Calculated properties

Compound & Symmetry & Case & Theory & Remark & Result \\
\hline
Os & P63/mmc & slip by 1/3[1-100] on (0001), under 3% compressive strain along the plane's normal, counting the work against that constant stress & LDA on r²SCAN geometries & not checked against measurements & unstable stacking fault energy (relaxed only along the normal) 1708 mJ/m²; fault energy after the whole slip (relaxed only along the normal) 1013 mJ/m² \\
polar orthorhombic (Pca21) HfO2 with Dy on 6.25% of the cation sites and compensating vacancies on 1.56% of the O sites & - & stress-free, one quasi-random Hf30Dy2O63 cell, single domain, axis 1 the long one and 3 along the polarization as counted from fluorite & DFT-HSE06 & not checked against measurements & piezoelectric constant e33 -1.23 C/m²; piezoelectric constant e31 -1.65 C/m²; piezoelectric constant e32 -1.36 C/m²; piezoelectric constant e15 -0.27 C/m²; piezoelectric constant e24 0.51 C/m² \\
acetone adsorbed on TiN(111), with a full layer of O in the places of the next N, and H on one O in three & - & coverage 1.08 per nm², intact & rev-vdW-DF2 & not checked against measurements; an idealized termination & adsorption energy (negative if bound) -0.62 eV \\
L12 TaIr3 & Pm-3m & r2SCAN structure & DFT-r2SCAN & - & mean Fermi velocity 8.10 ×10⁵ m/s \\
rutile-type TiO$_{2}$ with 2 substitutional Al on the Ti sublattice and 1 vacancy on the O sublattice per 16-formula-unit cell & - & lowest arrangement found, (101) film at 0% biaxial strain, space group Fmm2, the ideal rutile cell's axes & PBEsol on r²SCAN+rVV10 geometries & not checked against measurements; functionals give different space groups; for one orientation of the dopants & mean Born effective charge of Al along a 3.92 e; mean Born effective charge of Al along b 3.92 e; mean Born effective charge of Al along c 3.47 e; mean Born effective charge of Ti along a 5.50 e; mean Born effective charge of Ti along b 5.50 e; mean Born effective charge of Ti along c 7.12 e \\
α-quartz SiO2(0001) with 9.7 geminal silanols per nm² & - & C atom (in C8H25N4Zr; bonded to 3 H and N; one of 8 alike) of reacted Zr(NMe2)4 (turned into C8H25N4Zr (with H from the slab, on O)), coverage 0.70 per nm² & r²SCAN on r²SCAN+rVV10 geometries & other products may be lower & Bader charge of C (ground state) 0.37 e; Bader charge of C (with the core hole, counting its charge) -0.73 e; adsorbate's gain of Bader electrons with the core hole (which overstates the charge transfer) 0.07; range of the initial-state C 1s shifts over the like atoms (highest less lowest) 0.88 eV \\
gaseous In(SiH3)3 & - & name: tris(silyl)indium & binary-encounter-Bethe (BEB) theory on Hartree-Fock orbitals with an ωB97M-V threshold & not checked against measurements & total electron-impact ionization cross section at 70 eV 17.7 Å²; total electron-impact ionization cross section at 100 eV 16.4 Å²; total electron-impact ionization cross section at 200 eV 12.3 Å²; total electron-impact ionization cross section at 500 eV 7.02 Å²; total electron-impact ionization cross section at 1000 eV 4.22 Å² \\
clean (110) facet of Mo & - & reaction Ru(tmm)(CO)3 → C7H5O3Ru* + H* (by C-H scission; Ru(tmm)(CO)3 = tricarbonyl(trimethylenemethane)ruthenium) at a full inhibitor layer of 3-hexyne (bound by hexyne → C6H9* + ½ H2; 3.3 per nm²), less one molecule per cell,, slab cell with a surface area of 1.54 nm² & r²SCAN+rVV10 & an unconfirmed saddle & reacting C-H distance at the transition state 1.26 Å; reacting H-Mo distance at the transition state 2.02 Å; reacting C-Mo distance at the transition state 2.56 Å \\
tetragonal P42/nmc HfO$_{2}$ with Ce substituting 6.25% of the cations & - & epitaxial constraint: polar phase (111), biaxial strain +1%, orientation of lowest energy for this phase, 1 SQS, Hf$_{30}$Ce$_{2}$O$_{64}$ & r²SCAN+rVV10 & not checked against measurements; the tetragonal cell is distorted, and is tetragonal only on average & shortest edge of the pseudocubic cell 5.081 Å; middle edge of the pseudocubic cell 5.096 Å; longest edge of the pseudocubic cell 5.228 Å \\
two H atoms trapped in an O vacancy in low-density amorphous InGaZnO$_{4}$ (ρ = 5.24 g/cm³) & - & - & DFT-HSE06 & a learned potential made the glass; not checked against measurements; the RPA puts such levels lower in energy & standard deviation over sites of the transition level (+2/0) 0.09 eV; standard deviation over sites of the transition level (+2/0, after any downhill hop at each charge) 0.28 eV \\
Ru(acac)3 adsorbed on amorphous Si3N4 with 4.3 NH2 and 4.3 NH per nm² & - & intact molecule, surface coverage 0.43 nm^-2 & r²SCAN+rVV10 & one small patch, and a learned potential made the glass; the surface is metastable, as it has a lower form & net Bader charge on the adsorbate -0.03 e; vacuum level shift on adsorption -0.13 eV; magnitude of the adsorbate's Hirshfeld spin moment 1.00 μB \\
the gas-phase dissociative electron attachment e⁻ + Se(SiH3)2 → Se(SiH3) + SiH3⁻ & - & - & ωB97M-V//ωB97X-D3(BJ) & not checked against measurements & thermochemical threshold energy at 0 K 1.81 eV \\
α-AlF$_{3}$(01$\bar{1}$2), six-coordinated site & - & ligand transfer F* + Zn(CH3)2 → CH3* + ZnF(CH3), which hands CH3 to a top Al atom (originally bonded to 6 F), A = 1.92 nm² per surface cell & rev-vdW-DF2//r²SCAN+rVV10 & not checked against measurements & adsorption energy before reaction (negative if bound) -0.86 eV; reaction energy (from the separated reactants to the separated products) 0.88 eV; reaction energy (from the separated reactants to the adsorbed products, before desorption) 0.83 eV; desorption energy of the gaseous product 0.05 eV \\
CuAu-I ordered InGaAs2 & P-4m2 & interstitial As, an ordered alloy, in its lowest form at each charge & DFT-HSE06 & not checked against measurements & lowest principal value of the elastic dipole (positive if it expands the crystal) (charge +1, Fermi level at the valence band top) 6.2 eV; middle principal value of the elastic dipole (positive if it expands the crystal) (charge +1, Fermi level at the valence band top) 10.5 eV; highest principal value of the elastic dipole (positive if it expands the crystal) (charge +1, Fermi level at the valence band top) 20.5 eV \\
amorphous In-Ga-Zn oxide (In:Ga:Zn = 1:3:6) & - & H atom (of a hydroxyl; nearest O at 0.982 and 1.72 Å; its O has Ga at 1.85 Å (which has 5 O), Ga at 2.04 Å (5 O)) at interstitial H (charge +1; as a hydroxyl; nearest metals Zn at 2.4 Å, Ga at 2.4 Å, Ga at 2.5 Å, Ga at 2.5 Å and Zn at 2.6 Å) & HSE06 on r²SCAN geometries & such values missed their lab check, which had only other elements; a learned potential made the glass; includes a lasting rearrangement of the glass & quadrupole coupling C_Q of ²H 0.233 MHz; field-gradient asymmetry η 0.10 \\
non-crystalline In-Ga oxide of metal composition In:Ga = 2:1 & - & Ga atom (neighbours O at 1.81, 1.85, 1.85 and 1.99 Å; nearest metal In at 3.05 Å; 2.32 Å from the defect) at an O vacancy (charge +2; the missing O was bonded to 1 In and 2 Ga; nearest metals Ga at 2.3 Å, Ga at 2.4 Å, In at 2.4 Å, Ga at 3.1 Å and Ga at 3.1 Å) & LAK ΔSCF on r²SCAN geometries & not checked against measurements; a learned potential made the glass; the structure isn't a minimum in HSE06; includes a lasting rearrangement of the glass; without the cell's charged background, about 0.2 eV higher per unit of positive charge & core-level Ga 2p binding-energy shift (relative to its element's mean in the defect-free film) 0.62 eV \\
the reaction CH3CH(CH3)OH* → CH3CH(CH3)O* + H* on Ir(111) & - & - & harmonic transition-state theory on RPBE//rev-vdW-DF2 & - & log10 of the forward rate constant in s⁻¹ (200 °C) 5.0; log10 of the forward rate constant in s⁻¹ (300 °C) 6.3; log10 of the forward rate constant in s⁻¹ (400 °C) 7.2; log10 of the backward rate constant in s⁻¹ (300 °C, per site at unit coverages) 8.5; log10 of the reaction probability per collision from the gas (300 °C) -11.2 \\
gaseous SiHFI2⁺ & - & doublet, cation of: fluorodiiodosilane & ωB97X-D3(BJ) & - & Hirshfeld spin population on the F atom 0.00; Hirshfeld spin population on each I atom 0.50 \\
(2×2)-O/Ru(0001) (0.25 ML, hcp hollow) & - & surface Ru atom (bonded to O and 9 Ru, and to 2 C of the adsorbate; 0.9 Å below the adsorbate-free surface's top heavy atom) beside intact adsorbed CoCp(CO)2, adsorbed at an areal density of 0.99/nm² & r²SCAN on r²SCAN+rVV10 geometries & - & Bader charge of Ru (ground state) 0.40 e; Bader charge of Ru (with the core hole, counting its charge) 0.06 e \\
gaseous HfFCl3⁻ & - & doublet, anion of: trichlorofluorohafnium & ωB97X-D3(BJ) & - & zero-point energy 0.125 eV; lowest harmonic wavenumber 60 cm-1; highest harmonic wavenumber 569 cm-1 \\
threefold-coordinated (sp²) amorphous BN & - & one Ar atom, site of lowest insertion energy in one supercell, nearest atom of the unperturbed glass 2.85 Å from its center, tightest contact Ar–B 3.09 Å, thermal motion neglected & r²SCAN+rVV10 & the glass is a bond-switching model; bonds of the glass change; counted from a lower form of the glass & harmonic wavenumber of the guest with the glass held still (highest mode) 130 cm-1; harmonic wavenumber of the guest with the glass held still (2nd highest mode) 90 cm-1; harmonic wavenumber of the guest with the glass held still (3rd highest mode) 70 cm-1 \\
gaseous AlH2(NEt2) & - & name: (diethylamido)dihydridoaluminium & ωB97M-V//ωB97X-D3(BJ) & - & N 2p share of the orbital emptied by vertical ionization 69 %; C 2p share of the orbital emptied by vertical ionization 10 %; H 1s share of the orbital emptied by vertical ionization 10 %; Al 3p share of the orbital emptied by vertical ionization 8 %; root-mean-square radius of the orbital emptied by vertical ionization 1.6 Å \\
SiO2 on Si(110) & - & Si atom (bonded to 2 O at 1.64 to 1.68 Å and 2 Si at 2.35 to 2.37 Å; 2.4 Å from the defect's centre; 0.9 Å into the Si from the interface) at a Si vacancy (charge 0; 1.0 Å into the Si from the interface) in a stack & r²SCAN ΔSCF on HSE06 geometries & atoms' shifts narrowly missed their lab check; one small model of the interface; atoms move off their sites; the frozen core made Si's shifts 12% too large in test molecules & core-level Si 2p binding-energy shift (relative to the mean line inside the Si without the defect) 1.71 eV \\
the gas-phase ion-pair formation e⁻ + ZnHMe → ZnMe⁺ + H⁻ + e⁻ & - & - & ωB97M-V//ωB97X-D3(BJ) & not checked against measurements & thermochemical threshold energy at 0 K 9.90 eV \\
silicon–carbon bond scission by the HF$_{2}$⁻ ion in water for SiC or SiCO modeled as the cluster Si(OH)$_{3}$-C(SiH$_{3}$)$_{3}$ & - & 3 added explicit waters, c(etchant) = 1 mol/L, along the associative path & ωB97M-V/SMD//B3LYP-D4 & this method missed its lab check & Gibbs energy of the reactant complex relative to the separated reactants (25 °C) 5.1 kJ/mol; Gibbs energy of the first transition state relative to the separated reactants (Si-F forms, 25 °C) 53.7 kJ/mol; Gibbs energy of the first intermediate relative to the separated reactants (adduct, 25 °C) 30.4 kJ/mol; Gibbs energy of the second transition state relative to the separated reactants (Si-C breaks, 25 °C) 83.4 kJ/mol; Gibbs energy of the second intermediate relative to the separated reactants (with the bond broken and a new group on the center, 25 °C) 59.0 kJ/mol; Gibbs energy of the product complex relative to the separated reactants (25 °C) -76.9 kJ/mol \\
gas-phase reaction YCl → Y + Cl & - & - & a collision-limit estimate on CCSD(T)//PBE0-D3(BJ) & not checked against measurements; the program warned about an electronic state & log10 of an upper bound on the high-pressure rate constant in s⁻¹ (200 °C) -41.2; log10 of an upper bound on the high-pressure rate constant in s⁻¹ (300 °C) -31.4; log10 of an upper bound on the high-pressure rate constant in s⁻¹ (400 °C) -24.5 \\
P42/nmc tetragonal modification of HfO$_{2}$ & - & under no external stress & DFT-PBEsol & not checked against measurements & mean optical permittivity 5.18 \\
AlMe2(OiPr) adsorbed on Si0.5Ge0.5(100), with OH on each dimer's Si and H on its Ge, on alternate sides of the row & - & coverage 0.82 per nm², intact & r²SCAN+rVV10 & one random arrangement of the alloy; at best metastable, as a reacted form is lower in r2SCAN+rVV10 & shortest bond from adsorbate Al to surface O 1.80 Å; shortest bond from adsorbate O to surface Si 1.79 Å; largest change in Al-O bond length on adsorption 0.195 Å; largest change in C-O bond length on adsorption 0.051 Å; largest change in Al-C bond length on adsorption 0.018 Å \\
gaseous In(OH) & - & name: hydroxoindium & PBE0-D3(BJ)//ωB97X-D3(BJ) & not checked against measurements & vertical ionization energy 9.02 eV; adiabatic ionization energy 8.97 eV \\
2H-WSe$_{2}$ & - & Sb$_\text{Se}$ center, using elemental reference phases for the atomic chemical potentials & r²SCAN+rVV10 with HSE06 band edges & not checked against measurements & formation energy with Fermi level in mid gap 1.88 eV; most stable charge with Fermi level in mid gap -1 e \\
non-crystalline In-Zn oxide of metal composition In:Zn = 5:1 & - & O atom (bonded to 3 In; 3.11 Å from the defect) at an O vacancy holding one H (charge +1; as H on metal; the missing O was bonded to 3 In; nearest metals In at 2.1 Å, In at 2.3 Å, In at 2.5 Å, In at 3.1 Å and In at 3.2 Å) & LAK on r²SCAN geometries & such values missed their lab check; a learned potential made the glass & quadrupole coupling C_Q of ¹⁷O 7.70 MHz \\
amorphous SiOCN with 11% H (modelled as Si40O40N18C10H14) & - & reaction Si-N + H2 → Si-H + H-N of one molecule with one Si-N bond, at the bond with the lowest transition state found & rev-vdW-DF2 on r²SCAN+rVV10 geometries & barely checked against measurements; the glass is a bond-switching model; probably about 0.2 eV too low, to judge by coupled cluster on molecules & activation barrier (from the molecule's lowest state beside the bond) 1.90 eV \\